Computed values

* Cr2Ti2WC5 (R-3m), Mo substituting for W, 1 in 4: vdW-DF2 (remark: doubtful: it includes the strain energy of another functional's geometry) energy of substitution -0.16 eV